{"compound": "CoPt4Ni3", "space_group": "I4/mmm", "method": "TPSS", "formation energy [eV per atom]": -0.09}
{"compound": "tetragonal BeMgSi₂As₄", "space_group": "I4̄", "method": "DFT-HSE06", "volume [Å³ per atom]": 21.0}